WMo2 in Fmmm, orthorhombic; PBE; maximum first-shell W–neighbour separation r_max: 2.750 Å
Cs2IBr in Fm-3m, cubic, ε_biax = +1.6% in the (001) plane; PBEsol; low-frequency dielectric constant: 9.5
ZrSi2O6 in C2, monoclinic, +1.2% [010] uniaxial strain; PBEsol; length of lattice vector a: 9.899 Å; lattice constant b: 4.954 Å; unit cell dimension c: 5.800 Å; density: 2.844 g cm⁻³; average nearest-neighbor distance: 1.668 Å; distance from zirconium to the closest atom in its first coordination shell: 1.935 Å
Te in Pm-3m, cubic, applied [110]–[001] shear of +1.5%; r2SCAN+D3(BJ); energy difference ΔE with respect to the unstrained lattice: 0.125 meV per atom; shear stress τ: 0.075 GPa